According to HSE06 on r2SCAN geometries, a Ga atom (bonded to 5 O at 1.90 to 2.17 Å) in low-density a-InGaZnO4 model with ρ = 4.75 g·cm⁻³ (pristine, quenched model 5) (remark: such values missed their lab check; a learned potential made the glass) has a ⁷¹Ga NMR quadrupolar coupling parameter C_Q of -16.3 MHz.